DFT results

La4Ga2O9 [P2_1/c, no. 14] by r2SCAN → highest phonon frequency 773 cm-1, highest longitudinal phonon frequency at gamma 772 cm-1, mean phonon frequency 299 cm-1, Debye temperature of the mean phonon frequency 574 K, widest phonon gap 75 cm-1, zero point energy 55.6 meV/atom
NaZn(CO3)(OH) [Pc, no. 7] by r2SCAN → highest phonon frequency 3417 cm-1, highest longitudinal phonon frequency at gamma 3417 cm-1, mean phonon frequency 624 cm-1, Debye temperature of the mean phonon frequency 1198 K, widest phonon gap 1798 cm-1, zero point energy 116.1 meV/atom
Al2BiP [I-42d, no. 122] by r2SCAN+rVV10 → highest phonon frequency 445 cm-1, highest longitudinal phonon frequency at gamma 445 cm-1, mean phonon frequency 235 cm-1, Debye temperature of the mean phonon frequency 451 K, widest phonon gap 31 cm-1, zero point energy 43.7 meV/atom
Rb3Au3Sb2 [R-3m, no. 166] by r2SCAN+rVV10 → highest phonon frequency 195 cm-1, highest longitudinal phonon frequency at gamma 195 cm-1, mean phonon frequency 78 cm-1, Debye temperature of the mean phonon frequency 149 K, widest phonon gap 17 cm-1, zero point energy 14.5 meV/atom
RaFe2Se4 [I4/m] by r2SCAN+rVV10 → highest phonon frequency 319 cm-1, mean phonon frequency 146 cm-1, Debye temperature of the mean phonon frequency 280 K, widest phonon gap 17 cm-1, zero point energy 27.2 meV/atom, isochoric specific heat at 298 K 0.253 J/(g K)
K2Co3V2O8(OH)2 [C2/m, no. 12] by r2SCAN+U → highest phonon frequency 3601 cm-1, highest longitudinal phonon frequency at gamma 3600 cm-1, mean phonon frequency 492 cm-1, Debye temperature of the mean phonon frequency 943 K, widest phonon gap 2616 cm-1, zero point energy 91.4 meV/atom
CsCl-type VRu by r2SCAN → highest phonon frequency 313 cm-1, mean phonon frequency 170 cm-1, Debye temperature of the mean phonon frequency 327 K, widest phonon gap 0 cm-1, zero point energy 31.7 meV/atom, isochoric specific heat at 298 K 0.308 J/(g K)
HgGeTe [P3m1, no. 156] by r2SCAN+rVV10 → highest phonon frequency 180 cm-1, mean phonon frequency 83 cm-1, Debye temperature of the mean phonon frequency 160 K, widest phonon gap 0 cm-1, zero point energy 15.5 meV/atom, isochoric specific heat at 298 K 0.184 J/(g K)
Mn2FeCr3O8 [R-3m, no. 166] by r2SCAN+U → highest phonon frequency 673 cm-1, mean phonon frequency 381 cm-1, Debye temperature of the mean phonon frequency 731 K, widest phonon gap 17 cm-1, zero point energy 70.9 meV/atom, isochoric specific heat at 298 K 0.579 J/(g K)
LaOSe [Cmce, no. 64] by r2SCAN → highest phonon frequency 488 cm-1, highest longitudinal phonon frequency at gamma 487 cm-1, mean phonon frequency 200 cm-1, Debye temperature of the mean phonon frequency 383 K, widest phonon gap 41 cm-1, zero point energy 37.1 meV/atom
MnV4O12 [C2, no. 5] by r2SCAN+U → highest phonon frequency 1068 cm-1, highest longitudinal phonon frequency at gamma 1056 cm-1, mean phonon frequency 418 cm-1, Debye temperature of the mean phonon frequency 802 K, widest phonon gap 74 cm-1, zero point energy 77.7 meV/atom
SiTeS [P2_1/c, no. 14] by r2SCAN+rVV10 → highest phonon frequency 573 cm-1, highest longitudinal phonon frequency at gamma 573 cm-1, mean phonon frequency 235 cm-1, Debye temperature of the mean phonon frequency 450 K, widest phonon gap 93 cm-1, zero point energy 43.6 meV/atom
FeScIn2O6 [R3] by r2SCAN+U → highest phonon frequency 654 cm-1, highest longitudinal phonon frequency at gamma 643 cm-1, mean phonon frequency 342 cm-1, Debye temperature of the mean phonon frequency 655 K, widest phonon gap 20 cm-1, zero point energy 63.5 meV/atom
B11 TiAg [P4/nmm] by r2SCAN → highest phonon frequency 304 cm-1, mean phonon frequency 166 cm-1, Debye temperature of the mean phonon frequency 318 K, widest phonon gap 0 cm-1, zero point energy 30.9 meV/atom, isochoric specific heat at 298 K 0.301 J/(g K)
Gd4Ru6O19 [I23] by r2SCAN (remark: may be too low, without LO-TO splitting) → highest phonon frequency 727 cm-1
praseodymium pentaphosphide [P2_1/m, no. 11] by r2SCAN (remark: may be too low, without LO-TO splitting) → highest phonon frequency 500 cm-1
Ca3PI3 [I4132] by r2SCAN+rVV10 → highest phonon frequency 304 cm-1, highest longitudinal phonon frequency at gamma 304 cm-1, mean phonon frequency 137 cm-1, Debye temperature of the mean phonon frequency 263 K, widest phonon gap 12 cm-1, zero point energy 25.5 meV/atom
NiHfCl6 [P-31c, no. 163] by r2SCAN+U+rVV10 → highest phonon frequency 337 cm-1, mean phonon frequency 180 cm-1, Debye temperature of the mean phonon frequency 345 K, widest phonon gap 29 cm-1, zero point energy 33.5 meV/atom, isochoric specific heat at 298 K 0.411 J/(g K)
tantala [Pmmn, no. 59] by r2SCAN → highest phonon frequency 1027 cm-1, highest longitudinal phonon frequency at gamma 1007 cm-1, mean phonon frequency 368 cm-1, Debye temperature of the mean phonon frequency 706 K, widest phonon gap 0 cm-1, zero point energy 68.4 meV/atom
monoclinic TaS3 [P21/m] by r2SCAN+rVV10 → highest phonon frequency 509 cm-1, mean phonon frequency 250 cm-1, Debye temperature of the mean phonon frequency 480 K, widest phonon gap 39 cm-1, zero point energy 46.5 meV/atom, isochoric specific heat at 298 K 0.314 J/(g K)
NaCl-type lithium bromide by r2SCAN → highest phonon frequency 357 cm-1, highest longitudinal phonon frequency at gamma 335 cm-1, mean phonon frequency 150 cm-1, Debye temperature of the mean phonon frequency 287 K, widest phonon gap 31 cm-1, zero point energy 27.8 meV/atom [experiment: zone-centre LO phonon 324 cm⁻¹, Debye temperature 246.8 K (NaCl structure, from elastic constants, zero pressure)]
potassium hydroxide [P2_1/c, no. 14] by r2SCAN → highest phonon frequency 3596 cm-1, highest longitudinal phonon frequency at gamma 3596 cm-1, mean phonon frequency 692 cm-1, Debye temperature of the mean phonon frequency 1328 K, widest phonon gap 2494 cm-1, zero point energy 128.7 meV/atom
RbKHg2As2 [P-3m1] by r2SCAN+rVV10 (remark: may be too low, without LO-TO splitting) → highest phonon frequency 200 cm-1
Mg2ZnBi2 [Ibam, no. 72] by r2SCAN+rVV10 → highest phonon frequency 233 cm-1, mean phonon frequency 117 cm-1, Debye temperature of the mean phonon frequency 224 K, widest phonon gap 13 cm-1, zero point energy 21.7 meV/atom, isochoric specific heat at 298 K 0.227 J/(g K)